Simulation summary

B in bcc Mo (at the Σ13 (431)[-111] STGB), 0.99 at/nm² of solute by PBEsol (remark: the same calculation in r2SCAN missed its lab check) → E_seg at the most stable site (reference: most stable site in bulk Mo, negative = bound) -2.59 eV